Calculated properties

SiOCH, modeled as methylated amorphous SiO<sub>2</sub> with 2.8 Si-CH<sub>3</sub> and 1.4 OH per nm², reaction [C5H7O2]* + MoO2Cl2 → Cl* + [C5H7O2]MoO2Cl* at a full inhibitor layer of acetylacetone (enol) (bound by Hacac + OH* → C5H7O2* + H2O; 0.7 per nm²), 1.45 nm² surface unit cell, gas-phase pressure of 10 Pa by transition-state theory on rev-vdW-DF2//r2SCAN+rVV10 (remark: not checked against measurements; from a constrained structure, not a true saddle; one patch of a glass that a learned potential made; the product can fall back, so it assumes a further step that takes 1 s; the slab may have a lower form; with estimated vibrations) → log10 of the net rate per site in s⁻¹, ignoring competing reactions (250 °C) -23.6, log10 of the net rate per site in s⁻¹, ignoring competing reactions (400 °C) -21.3, log10 of the net rate per site in s⁻¹, ignoring competing reactions (550 °C) -19.9